{"formula": "InGa3Al2As6", "sg": "No. 156", "case": "neutral aluminum self-interstitial, 36-atom supercell", "xc": "PBE", "largest shift of a host atom [Å]": 2.262}
{"formula": "HfSi5N8", "sg": "No. 82", "case": "neutral nitrogen self-interstitial, 28-atom supercell", "xc": "PBEsol", "largest shift of a host atom [Å]": 0.865}
{"formula": "Cd2Hg2Cl3I5", "sg": "No. 25", "case": "neutral iodine self-interstitial, 24-atom supercell", "xc": "PBE+D3(BJ)", "largest shift of a host atom [Å]": 1.966}
{"formula": "HfZrO4", "sg": "No. 115", "case": "neutral oxygen self-interstitial, 48-atom supercell", "xc": "PBEsol", "largest shift of a host atom [Å]": 0.754}